DFT results

Y6Se5 in C2/m
functional: r2SCAN+rVV10
elastic constant (C44): 47.2 GPa
elastic constant (C55): 55.3 GPa
elastic constant (C66): 34.8 GPa
elastic constant (C15): -22.8 GPa
elastic constant (C25): 20.2 GPa
elastic constant (C35): -0.6 GPa

CuInF₆ (copper indium fluoride) in #148
functional: r²SCAN
elastic constant (C15): -9.7 GPa

intermetallic BaSrNi in #11
functional: r2SCAN+rVV10
elastic constant (C44): 4.0 GPa
elastic constant (C55): 1.6 GPa
elastic constant (C66): 8.4 GPa
elastic constant (C15): 3.2 GPa
elastic constant (C25): 3.4 GPa
elastic constant (C35): -2.8 GPa

Li2C5O5·2H2O in C2/c
functional: r2SCAN+rVV10
elastic constant (C11): 72.5 GPa
elastic constant (C12): 37.0 GPa
elastic constant (C13): 16.5 GPa
elastic constant (C22): 109 GPa
elastic constant (C23): 16.3 GPa
elastic constant (C33): 28.9 GPa

Cu₆OF₁₁ in #1
functional: r²SCAN
elastic constant (C24): -3.4 GPa
elastic constant (C25): -0.6 GPa
elastic constant (C26): -23.2 GPa
elastic constant (C34): -5.5 GPa
elastic constant (C35): -2.8 GPa
elastic constant (C36): -4.7 GPa

MnAs2 in Pnnm
functional: r²SCAN
elastic constant (C44): 38.1 GPa
elastic constant (C55): 69.3 GPa
elastic constant (C66): 66.9 GPa

Ca2MnTiO6 in P21/c
functional: r2SCAN+U
elastic constant (C46): -1.6 GPa

Hf₂Mn₃Si (hafnium manganese silicide) in #12
functional: r²SCAN
elastic constant (C44): 104 GPa
elastic constant (C55): 96.1 GPa
elastic constant (C66): 103 GPa
elastic constant (C15): -7.6 GPa
elastic constant (C25): 1.4 GPa
elastic constant (C35): 1.5 GPa

Sn5Se4 in P21/c
functional: r2SCAN+rVV10
elastic constant (C46): 4.7 GPa

Ba₂BN₂F in #62
functional: r²SCAN
elastic constant (C44): 4.0 GPa
elastic constant (C55): 31.3 GPa
elastic constant (C66): 22.9 GPa

Fe₂CoGe (iron cobalt germanide) in #216
functional: r²SCAN
elastic constant (C11): 221 GPa
elastic constant (C12): 158 GPa
elastic constant (C44): 136 GPa

Ag₂Mn₂FeP₃O₁₂ in #5
functional: r2SCAN+U
elastic constant (C46): -2.1 GPa

C3H10N9NaO5 in Pc
functional: r2SCAN+rVV10
elastic constant (C11): 65.1 GPa
elastic constant (C12): 11.8 GPa
elastic constant (C13): 28.8 GPa
elastic constant (C22): 27.0 GPa
elastic constant (C23): 14.5 GPa
elastic constant (C33): 71.8 GPa

Y5GeSe4 in Immm
functional: r²SCAN
elastic constant (C11): 138 GPa
elastic constant (C12): 23.7 GPa
elastic constant (C13): 74.4 GPa
elastic constant (C22): 201 GPa
elastic constant (C23): 23.0 GPa
elastic constant (C33): 134 GPa

Zr₂Cr₄Al₃C₃ (zirconium chromium aluminum carbide) in #15
functional: r²SCAN
elastic constant (C11): 325 GPa
elastic constant (C12): 52.9 GPa
elastic constant (C13): 68.6 GPa
elastic constant (C22): 330 GPa
elastic constant (C23): 71.7 GPa
elastic constant (C33): 307 GPa

Y₄GeSiS₂ in #119
functional: r²SCAN
elastic constant (C11): 192 GPa
elastic constant (C12): 25.4 GPa
elastic constant (C13): 24.2 GPa
elastic constant (C33): 178 GPa
elastic constant (C44): 40.2 GPa
elastic constant (C66): 45.9 GPa